Computed values

1. Pd5CuAl6 (P2/m, no. 10), neutral hydrogen interstitial, 24-site supercell: PBEsol N(E) within ~0.4 eV of E_F 0.253 states/eV per atom
2. NbWS2Se2 (P3m1, no. 156), neutral vacancy on the niobium sublattice (next to 6 Se), 48-atom supercell, elemental reference states: PET-OMAD-S (machine-learned potential) (remark: doubtful: it includes the strain energy of another functional's geometry) E_form 4.5 eV
3. GaAl4P4As (010) (Cm, no. 8), d_slab = 7.8 Å: PBEsol+D3 (remark: doubtful: it includes the strain energy of another functional's geometry) surface energy γ 1.1 J m⁻²
4. Cs2PdH2 (I4/mmm, no. 139): MACE-MPA-0 (machine-learned potential) K_0 15 GPa
5. Si7C5 (Pm, no. 6), neutral vacancy on the carbon sublattice (site 5 of 5), 24-site supercell: r²SCAN maximum change in position of a host atom 0.327 Å
6. chalcopyrite Ga0.5Al0.5As (110) (I-42d, no. 122), d_slab = 10.0 Å: PBEsol surface energy γ 0.8 J m⁻²
7. Sb10Se3 (R-3m, no. 166): r2SCAN+D3(BJ) length of lattice vector a 4.226 Å, length of lattice vector c 73.92 Å
8. pyroxene-type FeGeO3: r2SCAN+rVV10 net magnetic moment μ 0.8 μB per atom
9. Hf4ZrS4Se6, sheet: r2SCAN+rVV10 calculated max. energy gap near E_F 1.073 eV, calculated occupied-unoccupied gap 1.073 eV
10. Ga5NPAs3 (010) (Cm, no. 8), d_slab = 5.7 Å: HSE06 calculated lowest direct bandgap 1.471 eV
11. TlAlMo2O8 (P-3m1, no. 164), neutral argon interstitial, 36-site supercell: r²SCAN maximum change in position of a host atom 0.108 Å
12. V2MoPd (110) (P4/mmm, no. 123), d_slab = 8.7 Å: HSE06 work function φ 4.4 eV
13. Ta3MoSi2 (Fmm2), (110) surface, 8.7 Å film: WC (remark: doubtful: it includes the strain energy of another functional's geometry) surface energy γ 2.6 J m⁻²
14. Ba2CuGe2O7 (P-421m), (100) surface, 12.7 Å film: PBEsol surface energy γ 1.4 J m⁻²
15. ordered Mg0.75Hg0.25Se (Pmn2_1, no. 31), bismuth incorporated on the mercury sublattice, 1 out of 4: PBEsol energy of substitution 1.2 eV
16. tolovkite (IrSbS) (P213), F substituting for S, 1 in 8: HSE06 (remark: doubtful: it includes the strain energy of another functional's geometry) energy of substitution 0.5 eV
17. Y2GaSnGe (P2_1/m, no. 11), cadmium incorporated on the gallium sublattice, 1 out of 6: LDA (remark: doubtful: it includes the strain energy of another functional's geometry) energy of substitution 1.0 eV
18. Hg6As3PCl4 (P1): HSE06+D3 volume 29 Å³/atom
19. Ag2Al3 (P-3m1): PBEsol calculated band-gap energy 0.0 eV
20. B2NP (100) (P-4m2, no. 115), d_slab = 10.1 Å: LDA (remark: doubtful: it includes the strain energy of another functional's geometry) surface energy γ 1.5 J m⁻²
21. Ba4SbBiO (100) (I4mm, no. 107), d_slab = 5.2 Å: r²SCAN average nearest-neighbour interatomic distance 2.908 Å, film thickness t from the outermost nuclear positions 4.428 Å, shortest interatomic distance 2.488 Å
22. βII-Li2MnSiO4, bismuth incorporated on the manganese sublattice, 1 out of 4: r2SCAN+rVV10 cell spin magnetic moment 16 Bohr magnetons, largest atomic spin magnetic moment 4.244 Bohr magnetons
23. V3AsN (110) (Cmcm, no. 63), d_slab = 5.9 Å: optB88-vdW calculated band-gap energy 0.0 eV [observed: bulk V3AsN (filled Re3B type, Cmcm): band gap 0 eV (a metal, no gap)]
24. TaNb2WC3 (R3m), neutral Ta vacancy, 28-atom cell, from the pure elements: PBEsol E_form 4.3 eV
25. GeS2 (010) (Fdd2, no. 43), d_slab = 9.4 Å: MACE-MPA-0 (machine-learned potential) surface energy γ 0.3 J m⁻²
26. PtS (P42/m), Cu substituting for Pt (site 2 of 3), 1 in 16: r²SCAN energy of substitution 0.7 eV
27. Mg4IrCu2, (0001) film, about 14 Å thick (on the ordered crystal's own axes): vdW-DF-cx work function φ 3.5 eV
28. Sc3TeSe (010) (P2_1/m, no. 11), d_slab = 7.8 Å: LDA (remark: doubtful: it includes the strain energy of another functional's geometry) surface energy γ 1.3 J m⁻²
29. Ti2Ir9Co (P4/mmm): PBEsol (remark: not the ground state) length of lattice vector a 3.806 Å, length of lattice vector c 11.45 Å
30. Cu4Hf3Sn4 (I-42m, no. 121), neutral vacancy on the copper sublattice, 33-atom supercell, elemental reference states: PBEsol E_form 1.3 eV
31. MnPdS2 (R-3m), (11-20) surface, 9.3 Å film: r²SCAN average nearest-neighbour interatomic distance 2.302 Å, film thickness t from the outermost nuclear positions 8.426 Å, shortest interatomic distance 2.257 Å
32. Sr2NH (R-3m), (10-10) surface, 6.5 Å film: WC work function φ 1.8 eV